Computed values

We ran DFT (r2SCAN) on ScRu₃Ge [Fm-3m] and found that its energy of formation is -0.33 eV/atom.
We ran r²SCAN+rVV10 on AuSnO(BO₃) [P-1] and found that its energy of formation is -1.59 eV/atom.
When CrV₃O₈ [C2] is calculated with r²SCAN+U, the energy of formation is -2.40 eV/atom.
We ran r²SCAN+rVV10 on MgV₂Se₄ [Pmc2₁] and found that its energy of formation is -1.05 eV/atom.
We ran DFT (r2SCAN) on SrCuZnF7 [C2/c] and found that its energy of formation is -2.70 eV/atom.
We ran r²SCAN+rVV10 on B₂O₃-I and found that its energy of formation is -2.58 eV/atom. In experiments on it, the formation enthalpy is -302 kcal/mol (α, hexagonal, 298 K).
When V₄ZnSi₃ [P-6c2] is calculated with DFT (r2SCAN), the energy of formation is -0.33 eV/atom.
We ran DFT (r2SCAN) on TiTaCr [P3m1] and found that its energy of formation is 0.08 eV/atom.
When AlTaSiO₆ [I4₁md] is calculated with hybrid DFT (HSE06), the energy of formation is -2.87 eV/atom.
We ran DFT (r2SCAN) on YSi2N3 [Amm2] and found that its energy of formation is -1.37 eV/atom.
We ran DFT (r2SCAN) on SrZnGa₂S₅ [R-3c] and found that its energy of formation is -0.99 eV/atom.
When SrFe₂O₅ [Pmc2₁] is calculated with r²SCAN+U, the energy of formation is -1.65 eV/atom.